Computed values

When W3GeSi5 [Fmm2] (+1.5% biaxial strain in the (001) plane) is calculated with PBEsol, the length of lattice vector a is 4.624 Å, the lattice parameter b is 13.87 Å, the unit-cell parameter c is 7.833 Å, the density is 10.11 g/cc, the average nearest-neighbor distance is 2.589 Å and the shortest center-to-vertex distance in the Ge coordination polyhedron is 2.594 Å.